compound  symmetry  system  theory  remark  result
BaGeB2S6  P1  -  r2SCAN  signs depend on the cell's orientation  piezoelectric modulus e31 0.00 C m⁻²; piezoelectric modulus e32 -0.02 C m⁻²; piezoelectric modulus e33 -0.48 C m⁻²; piezoelectric modulus e34 -0.01 C m⁻²; piezoelectric modulus e35 -0.19 C m⁻²; piezoelectric modulus e36 -0.12 C m⁻²
RbTbZnTe3  Cmcm  -  r²SCAN+rVV10  -  first-neighbor distance r(Zn–Te) 2.63 Å; first-neighbor distance r(Tb–Te) 3.08 Å; first-neighbor distance r(Rb–Te) 3.65 Å
sellaite (MgF2)  -  -  r2SCAN  -  average second-order on-site IFC of Mg atoms 200 N/m; average second-order on-site IFC of F atoms 129 N/m
TiGeTe4  #36  -  r²SCAN with spin–orbit coupling  The undoped crystal's own electrons and holes change the coefficient by 10 μV/K or more up to 10¹⁸ per cm³ at 300 K, up to 10¹⁹ at 600 K and up to 10²⁰ at 900 K, and the second set's often at heavier doping and lower temperature too. Those values hang on the gap, and on giving electrons and holes the same relaxation time. r2SCAN usually makes a gap too narrow. HSE06 gives these bands a gap of 0.61 eV  electrical conductivity per relaxation time σ/τ of the undoped material at room temperature 0.014 ×10¹⁸ per Ω m s; electrical conductivity per relaxation time σ/τ of the undoped material at 600 K 0.42 ×10¹⁸ per Ω m s; electrical conductivity per relaxation time σ/τ of the undoped material at 900 K 1.7 ×10¹⁸ per Ω m s
SrHgO2  R-3m  -  r2SCAN  -  Sr c-axis RMS displacement at 298 K 0.103 Å; Sr RMS displacement ⊥ c at 298 K 0.114 Å; Hg c-axis RMS displacement at 298 K 0.089 Å; Hg RMS displacement ⊥ c at 298 K 0.131 Å; O c-axis RMS displacement at 298 K 0.094 Å; O RMS displacement ⊥ c at 298 K 0.135 Å
Li4Sr3Si2N6  C2/m  -  r2SCAN  -  static dielectric constant 20.9
NdSF  P4/nmm  electrons  HSE06  -  thermopower at 600 K for a doping level of 1e+18 cm⁻³ -472 μV K⁻¹; thermopower at 600 K for a doping level of 1e+19 cm⁻³ -277 μV K⁻¹; thermopower at 600 K for a doping level of 1e+20 cm⁻³ -108 μV K⁻¹
Zn4CdSe4S  #44  for T = 300 K  r2SCAN  -  50% quantile of the κL-weighted phonon frequency distribution 36 1/cm; 90% quantile of the κL-weighted phonon frequency distribution 89 1/cm